| Compound | Symmetry | System | Theory | Valence band maximum below the vacuum level [eV] |
|---|---|---|---|---|
| Ga2AlAsSb2 | Imm2 | (010) surface, 8.6 Å film | PBE+D3(BJ) | 4.66 |